First-principles data

Formula, Space group, System, Method, Remark, Result
gas-phase dissociative electron attachment e⁻ + SbH2(OtBu) → SbH(OtBu) + H⁻, -, -, B2GP-PLYP-D3(BJ)//ωB97X-D3(BJ), not checked against measurements, thermochemical threshold energy at 0 K 2.10 eV
[Ge(C4H4O6)(H2O)] (solvent: water), -, "distorted trigonal pyramidal, singlet, ligand bound by 1 alcohol O and 1 carboxyl O, protonated at alcohol O and carboxyl O; ligand, in any protonation state: L-tartrate", ωB97M-V/SMD//B3LYP-D4 with no outer waters, -, intrinsic atomic orbital charge on Ge 0.94 e; intrinsic atomic orbital charge on the L-tartrate ligand -1.10 e; intrinsic atomic orbital charge on the water ligand 0.16 e; intrinsic atomic orbital charge on the most positive H 0.437 e
Al(hfac)I2 adsorbed on Al/Cu-terminated θ-CuAl2(101), -, hfac: hexafluoroacetylacetonate, r²SCAN+rVV10//rev-vdW-DF2, "the same calculation in rev-vdW-DF2 missed its lab check on binding energies; some starts fell apart, so it may be short-lived", harmonic free energy of adsorption at 10 Pa (200 °C) -0.61 eV; harmonic free energy of adsorption at 10 Pa (300 °C) -0.30 eV; harmonic free energy of adsorption at 10 Pa (400 °C) 0.00 eV
amorphous oxide with a metal composition of In:Ga:Zn = 3:1:1, -, "O atom (bonded to 4 In; 3.58 Å from the defect) at interstitial H (charge -1; as H on metal; nearest metals In at 1.8 Å, In at 2.0 Å, Ga at 3.2 Å, Zn at 3.3 Å and Ga at 3.5 Å)", DFT-r2SCAN, "not checked against measurements; a learned potential made the glass; usually not the lowest form at this charge; without the cell's charged background, about 0.2 eV higher per unit of positive charge; with the core hole its sign may differ", initial-state O 1s binding-energy shift (relative to its element's mean in the defect-free film) 0.08 eV; initial-state O 1s binding-energy shift (relative to the same atom without the defect) -0.03 eV
C2H4 on the Si-terminated PtSi(011) surface (axes b < a < c) with a precoverage of 15.8 Si per nm², -, 1.58 nm² cell, r²SCAN+rVV10//rev-vdW-DF2, "the same calculation in rev-vdW-DF2 missed its lab check on clean surfaces; the surface itself rearranges; the layer rearranges into a higher form than its reference, and a lower one may exist; the search may have missed a lower arrangement of the layer", adsorption energy (negative if bound) -2.04 eV; change in adsorption energy from the clean surface (positive if weaker) 0.10 eV
amorphous indium gallium oxide with an atomic In:Ga ratio of 1:1, -, "In atom (bonded to 5 O at 2.09 to 2.20 Å), defect-free, quenched sample 6", HSE06 on r²SCAN geometries, "such values missed their lab check, which had only other elements; a learned potential made the glass", quadrupole coupling C_Q of ¹¹⁵In 190 MHz
amorphous indium gallium oxide with an atomic In:Ga ratio of 1:2, -, "O atom (bonded to 2 In and 1 Ga; 2.99 Å from the defect) at an O vacancy (charge +2; the missing O was bonded to 3 In and 1 Ga; nearest metals Ga at 2.3 Å, In at 2.3 Å, In at 2.4 Å, In at 2.7 Å and Ga at 2.9 Å)", DFT-r2SCAN, such values missed their lab check; a learned potential made the glass, quadrupole coupling C_Q of ¹⁷O 5.22 MHz; field-gradient asymmetry η 0.12
a-Zn2SiO4, -, "reaction Si-O + NH3 → Si-NH2 + H-O of one molecule with one Si-O bond, at one 1.61 Å bond picked as typical, with the attacked Si bonded to 4 O, and the leaving O to 1 Si and 2 Zn at angles of 108° and 143° to the bond", transition-state theory on r²SCAN+rVV10, not checked against measurements; a learned potential made the glass; other bonds change too; may be several orders of magnitude too high; the search is unsure in glasses with a metal; the attacked bond doesn't fully break; no tunnelling or back reaction, "log10 of the rate per bond in s⁻¹ (in equilibrium with the gas at 1 bar, 25 °C) -27.8"
clean germanium (001) surface with a 2×1 reconstruction, -, "reaction SnCl2(g) → SnCl2* (addition to dangling bonds; the Sn atom bridges the two sites) at the two atoms of one dimer (bare Ge and bare Ge), 2.56 nm² cell", r²SCAN+rVV10, this method missed its lab check on barriers; no saddle was found; the barrier from the intact adsorbed state is unknown, activation barrier (from the start of the path) 0.00 eV
scandium trialuminide, No. 221, "L12 structure, in tension along [211], other stresses relaxed", DFT-r2SCAN, past the first instability in r2SCAN, strain energy (at 17.5% tensile strain) 176.4 meV/atom; strain energy (at 20% tensile strain) 214.3 meV/atom; strain energy (at 22.5% tensile strain) 253.2 meV/atom; strain energy (at 25% tensile strain) 292.0 meV/atom; strain energy (at 27.5% tensile strain) 329.6 meV/atom
amorphous In-Ga-Zn oxide (In:Ga:Zn = 5:1:6), -, "O atom (bonded to 2 In and 1 Zn; 2.94 Å from the defect) at an O vacancy (charge 0; the missing O was bonded to 2 In and 1 Ga; nearest metals In at 1.6 Å, Ga at 1.7 Å, In at 2.4 Å, Zn at 3.3 Å and In at 3.6 Å)", DFT-r2SCAN, not checked against measurements; a learned potential made the glass; it may ionize in a larger cell; with the core hole its sign may differ, initial-state O 1s binding-energy shift (relative to its element's mean in the defect-free film) 0.03 eV; initial-state O 1s binding-energy shift (relative to the same atom without the defect) 0.25 eV
amorphous Ga-Zn oxide (Ga:Zn = 5:1), -, "O atom (of a hydroxyl; neighbours Ga at 1.85 Å (which has 4 O), Zn at 2.13 Å (5 O); H at 0.981 Å; 0.98 Å from the defect) at interstitial H (charge -1; as a hydroxyl; nearest metals Ga at 2.3 Å, Ga at 2.5 Å, Ga at 2.6 Å, Zn at 2.7 Å and Ga at 2.9 Å)", r²SCAN ΔSCF, "a learned potential made the glass; metals trap two of the electrons; without the cell's charged background, about 0.2 eV higher per unit of positive charge", core-level O 1s binding-energy shift (relative to its element's mean in the defect-free film) 0.70 eV